Simulation summary

According to RPBE//rev-vdW-DF2, the reaction Rh(Me-amd)(CO)2* + H* → Rh(CO)2* + HMe-amd* on Rh(111) precovered with 10.2 H per nm² (1.57 nm² cell, HMe-amd: N,N'-dimethylacetamidine, Me-amd: N,N'-dimethylacetamidinate) (remark: the barrier may be far too high, as the path may not begin at the reactant's lowest pose; DFT didn't follow the whole path; the clean surface's cell may differ in width) has a ΔETS relative to the clean surface (gas-phase reference for both) of 0.47 eV. According to DFT (r2SCAN), one impact of a neutral 25 eV Kr atom on 1L-WSe2 (incident along the normal, on a line that passes 0.51 Å from Se at the top and 1.48 Å from W 1.7 Å below the top, slab at 0 K, at the moment of the greatest force on the projectile) (remark: not checked against measurements; one trajectory, not a mean) has a potential energy referenced to the undisturbed surface and a distant projectile of 12.83 eV. According to transition-state theory on RPBE with PBEsol's prefactor, one adsorbed bismuth atom at a step with a triangular microfacet (B type) on the (111) surface of palladium (remark: the same calculation in r2SCAN+rVV10 missed its lab check on barriers; the slab's magnetism may be an artefact) has a per-path rate constant for adatom hopping on the terrace at 25 °C of 2.8e+10 s⁻¹ and a per-path rate constant for adatom hopping on the terrace at 100 °C of 6.3e+10 s⁻¹. According to RPBE on rescaled r²SCAN geometries, migration of the fluorine interstitial in Ti2AlC [P6_3/mmc, hexagonal] (remark: not checked against measurements) has a migration barrier for 3D diffusion without ZPE correction of 4.95 eV and a ZPE-corrected 3D migration barrier (ZPE from r2SCAN) of 4.96 eV. According to transition-state theory with Eckart tunneling on r²SCAN-D4//ωB97X-D3(BJ), the gas-phase reaction WO(CH3O)3Cl + CH3OH → WO(CH3O)4 + HCl (remark: the same calculation in ωB97M-V missed its lab check on rates) has a decadic logarithm of the reaction rate constant in cm³ per molecule per second at 100 °C in the high-pressure limit of -14.2, a decadic logarithm of the reaction rate constant in cm³ per molecule per second at 200 °C in the high-pressure limit of -14.2, a decadic logarithm of the reaction rate constant in cm³ per molecule per second at 300 °C in the high-pressure limit of -14.3 and a decadic logarithm of the reaction rate constant in cm³ per molecule per second at 400 °C in the high-pressure limit of -14.3. According to ωB97X-D3(BJ), the transition state of the gas-phase ligand exchange Cu(dmap)2 + Zn(C2H5)2 → Cu(C2H5)(dmap) + Zn(C2H5)(dmap) (doublet path; dmap: 1-dimethylamino-2-propoxide) has a length of the breaking Cu–O bond of 1.94 Å, a Mayer bond order of the scissile copper–oxygen bond of 0.86, a length of the breaking Zn–C bond of 2.13 Å, a Mayer bond order of the scissile zinc–carbon bond of 0.54, an incipient Cu–C bond distance of 2.26 Å and a Mayer bond order of the forming Cu-C bond of 0.49. At the r²SCAN+rVV10 level, cubic zinc-blende GaN with 25% of the cations substituted by Be and 25% by Zr (stress-free, one quasi-random Ga24Be12Zr12N48 cell) shows a CN_eff(Ga) of 4.0, a mean bond length around Ga of 1.954 Å, a CN_eff(Zr) of 4.0, a mean bond length around Zr of 2.058 Å, a CN_eff(Be) of 3.7 and a mean bond length around Be of 1.809 Å. At the HSE06 (partly with r²SCAN force constants) + T-matrix and Boltzmann transport level, zinc in an interstitial position (Zn(i)) in c-boron nitride (neutral) (remark: the same calculation in r2SCAN missed its lab check; from a small supercell, whose images affect the defect strongly) shows a κL at 300 K with 1 × 10¹⁷ defects/cm³ of 896 W/m·K, a κph (T = 300 K, n_def = 1 × 10¹⁸ cm⁻³) of 834 W/m·K, a phonon contribution to the thermal conductivity at 300 K with 1 × 10¹⁹ defects per cm³ of 589 W/m·K and a lattice thermal conductivity (LTC) with 1 × 10^20 defects/cm^3 at T = 300 K of 226 W/m·K. At the hybrid DFT (HSE06) level, missing oxygen atom in the amorphous InGaZnO4 network (mean over 4 sites with 3 In + 1 Zn around the O site) (remark: a learned potential made the glass; not checked against measurements) shows a smallest single-jump barrier for the vacancy to move, charge +2 of 0.79 eV. At the RPBE on r²SCAN geometries level, a recoiling Hf atom in HfO2 (monoclinic baddeleyite structure, axes a < b < c, β = 99°, bonded to 7 O, 192-atom cell at 0 K, kicked along [-1 -0.09 0.02], 47° from pointing at a bonded neighbour, on a line that passes 0.8 Å from the O atom 3.5 Å ahead, one trajectory after a recoil of 51.4 eV) (remark: not checked against measurements) shows a stored energy E_stored of the displacement damage after structural relaxation of 11.76 eV. At the harmonic transition-state theory on rev-vdW-DF2 level, SiH3CH3(ads) → SiH2CH3(ads) + H(ads) on Si-terminated CoSi2(111), CH2CHCH2-precovered at 6.3 nm⁻² (1.12 nm² cell) (remark: this method missed its lab check on clean surfaces' barriers; the surface itself rearranges; the search may have missed a lower arrangement of the layer; no saddle was found on the path) shows a log10(kf/s⁻¹) at 200 °C of -11.3, a log10(kf/s⁻¹) at 300 °C of -7.2, a log10(kf/s⁻¹) at 400 °C of -4.4 and a log₁₀ of the reaction probability per gas-surface collision at 300 °C, without blocking by the layer of -19.4. At the r²SCAN+rVV10//rev-vdW-DF2 level, Al(CH3)2Cl(ads) → Al(CH3)2(ads) + Cl(ads) on Al-terminated Al3Ta(110), CH3O-precovered at 8.6 nm⁻² (1.4 nm² cell) (remark: the same calculation in rev-vdW-DF2 missed its lab check on clean surfaces' barriers; the layer has a lower arrangement that the search missed; the saddle has no imaginary mode on a rigid slab; the surface itself rearranges; the layer rearranges into a higher form than its reference, and a lower one may exist) shows an Ea,app (from the gas-phase reactant) of 1.50 eV. According to r²SCAN ΔSCF on r²SCAN+rVV10 geometries, an N atom (in C9H17N2Zr; bonded to 2 C and Zr; accepting an H bond from N; one of 2 alike) of the adsorbed product of the step N-H* + ZrCp(NMe2)3 → N-Zr(C5H5)(NMe2)2* + HNMe2 on (10-10) surface of AlN with one NH2 group bound to each outermost aluminum atom and one hydrogen atom to each outermost nitrogen atom (coverage 1.08 per nm²) (remark: its lab check passed, but had no case like this; the product may have lower forms) has a N 1s BE (vs. E_vac of the adsorbate-free surface, one-point calibration to experiment) of 401.28 eV, a binding energy offset of the nitrogen 1s photoemission peak from the substrate's own peak of 0.41 eV, an initial-state term of ΔEB(N 1s) relative to the substrate line of 0.03 eV and a N 1s core-level shift from the substrate line (final-state part only) of 0.38 eV. At the hybrid DFT (HSE06) level, Zr on Al's site near the interface of amorphous ZrO2 on amorphous Al2O3 (0.8 Å into the amorphous Al2O3 from interface 1, at a site bonded to 5 O) (remark: one site in one model; shallow levels aren't counted; includes a wider rearrangement of the stack) shows a stable charge state at the VBM of amorphous ZrO2 of 1 e and a stable charge state with the Fermi level at the conduction band minimum of a-ZrO2 of -1 e. At the r²SCAN on HSE06 geometries level, rhodium incorporated on the gallium sublattice (Rh(Ga)) in gallium nitride (GaN) (charge +1, spin 1/2, about C1 symmetry, nucleus: N with 3 Ga at 1.94 to 1.99 Å and 1 Rh at 1.98 Å, 1.98 Å from the atom with the most spin) shows a ¹⁴N nuclear quadrupole coupling constant of 1.42 MHz and a site spin magnetisation (Voronoi-cell integration) of 0.126 electrons. At the DFT (r2SCAN) level, an In atom (bonded to 5 O; to 6 O without the defect; 2.78 Å from the defect) at interstitial H (charge -1; as H on metal; nearest metals In at 1.9 Å, In at 2.0 Å, In at 2.8 Å, In at 3.0 Å and In at 3.3 Å) in amorphous In2O3 (remark: such values missed their lab check, which had only other elements; a learned potential made the glass; usually not the lowest form at this charge) shows a ¹¹⁵In NQCC (C_Q) of 338 MHz and an EFG asymmetry parameter η of 0.72. At the hybrid DFT (HSE06) level, the aluminum-magnesium pair (Al(Ti)–Mg(Ti)) in rutile titanium dioxide (charge 0, spin 1/2, about C1 symmetry, nucleus: O with 3 Ti at 1.92 to 2.03 Å, 2.98 Å from the atom with the most spin) (remark: a lower, rearranged state exists) shows an isotropic ¹⁷O hyperfine constant A_iso of -4.02 MHz, a ¹⁷O dipolar hyperfine coupling T (A∥ = a_iso + 2T) of -5.00 MHz, a ¹⁷O nuclear quadrupole coupling e²Qq/h of 1.87 MHz, an EFG asymmetry parameter η of 0.65, a site spin magnetisation (Voronoi-cell integration) of 0.027 electrons and a net s-electron spin within the atom's projector augmented-wave sphere of 0.001 electrons. According to rev-vdW-DF2, atomic Cl on CH3-precovered (7.5 nm⁻²) Al/Ni-terminated NiAl(110) (0.94 nm² cell) (remark: the layer has a lower arrangement that the search missed) has a net atoms-in-molecules (AIM) charge of the adsorbate of -0.79 e, a ΔΦ (after minus before adsorption) of 0.41 eV and a highest-frequency harmonic mode of the adsorbate of 239 cm^-1. At the PBEsol ΔSCF on r²SCAN+rVV10 geometries level, a Cl atom (in BCl2; bonded to B, and to 3 Ta of the surface) of the adsorbed product of the step BCl3 → BCl2* + Cl* on adsorbate-free Ta (110) facet (coverage 0.81 per nm²) (remark: its lab check passed, but had no case like this; the product may have lower forms) shows a Cl 2p3/2 binding energy (referenced to the Fermi level, calibrated to one measured line) of 200.22 eV. According to B3LYP-D4/C-PCM, the transition state in the aqueous cleavage of the Si-C bond of Si(OSiH3)2(OH)-CH3 (a cluster model of a low-k organosilicate) by H3PO4 (3 further explicit waters, etchant at 1 mol/L, direct path with no adduct; at this point: Si-O forms, Si-C breaks and 3 H transfers) has a Si–C distance to the leaving group of 2.046 Å, a magnitude of the unstable-mode frequency of 1221 cm^-1, a Si···O distance for the bond being formed of 1.796 Å and an angle between the forming bond and the leaving-group bond of 86 °. According to PBE0-D3(BJ)/SMD//B3LYP-D4, the aqueous cleavage of the Si-Si bond of SiH(OSiH3)2-SiH3 (a cluster model of silicon's native oxide) by F⁻ with NH4⁺ (3 further explicit waters, etchant at 1 mol/L, its parts already together, associative path) (remark: this method missed its lab check) has a G_rel of the product complex (25 °C, reference: infinitely separated reactants) of -69.8 kJ mol⁻¹. At the DFT-PBEsol level, rock salt ZnO with Se on 2.08% of the anion sites (stress-free, Zn48O47Se cell) (remark: the same calculation in r2SCAN+rVV10 missed its lab check) shows an energy referenced to the wurtzite polymorph of 249.7 meV per formula unit. According to HSE06 on r²SCAN geometries, an In atom (bonded to 6 O; 3.65 Å from the defect) at an O vacancy holding two H (charge 0; as two H on metals; the missing O was bonded to 2 In and 2 Zn; nearest metals Zn at 2.0 Å, In at 2.1 Å, Zn at 2.5 Å, In at 2.7 Å and In at 3.4 Å) in amorphous InZnO_x (In/Zn = 1/1) (remark: such values missed their lab check, which had only other elements; a learned potential made the glass; the structure isn't a minimum in HSE06) has a ¹¹⁵In NQCC (C_Q) of 107 MHz. At the DFT (r2SCAN) level, an O atom (bonded to 3 In; 3.72 Å from the defect) at two interstitial H from a split H2 (charge 0; as one H on metal and a hydroxyl; the metals nearest to either H are Zn at 1.6 Å, Zn at 2.4 Å, In at 2.5 Å, Zn at 2.6 Å and In at 2.7 Å) in amorphous In-Zn oxide (In:Zn = 2:1) (remark: such values missed their lab check; a learned potential made the glass) shows a C_Q(¹⁷O) of 5.64 MHz and an EFG asymmetry parameter η of 0.21.